Simulation summary

formula	symmetry	case	functional	calculated minimum direct band gap [eV]
Mg2Cd2SeS3	P1	-	DD-r2SCANH	3.399
GaAl2P2As	P3m1	+2.25% biaxial strain in the (0001) plane	PBEsol+SOC	1.163
Ga4Al2BP7	R3m	-	r2SCAN0	2.304
Na2GeBr2Cl2	Cmmm	+3% uniaxial strain along [010]	PBE0	4.559